First-principles data

compound; system; theory; remark; ΔE of fission into supported clusters of size 4 and 2 [eV]
Ni_6 supported on β-Si3N4 (10-10) with 4.5 NH2 per nm² and 4.5 NH per nm²; lowest-energy isomer identified, without surface reaction; DFT-PBEsol; "the same calculation in r2SCAN+rVV10 missed its lab check; an atom lies within the surface; rests on an intact structure that is metastable against reacting with the surface"; 2.38